Simulation summary

formula  space group  theory  result
WZn₂Ag  P4/mmm  r²SCAN+SOC  volume 15.0 Å³ per atom
TiPdGe  P6̄m2  OFR2  formation energy -0.64 eV per atom